Calculations on Ti₂Ni₂InBi (No. 122) with DFT-PBEsol yield a V/N of 17.5 Å³ per atom. Calculations on ordered In₀.₂₅Ga₀.₇₅As₀.₂₅Sb₀.₇₅ (No. 160) ((0001)-plane biaxial strain: -4.5%) with PET-OMat-S (machine-learned potential) yield a V/N of 28.2 Å³ per atom. Calculations on BaPb₂O₃ (No. 74) with SevenNet-l3i5 (machine-learned potential) yield a V/N of 24.4 Å³ per atom. With DFT-PBEsol, we obtain for Mg2Cd2SSe3 (P3m1) a V/N of 26.2 Å³ per atom. With DFT-PBEsol, we obtain for MgAg₂SnTe₄ (No. 82) (uniaxial [100] strain of +2.4%) a V/N of 32.8 Å³ per atom. With PET-OMat-S (machine-learned potential), we obtain for In3AlAs4 (R3m) a V/N of 28.0 Å³ per atom. With DFT (LDA), we obtain for NaSbS (P21/m) a V/N of 27.1 Å³ per atom. Calculations on Sr₄GeSeI₂ (No. 10) with TM yield a V/N of 35.6 Å³ per atom.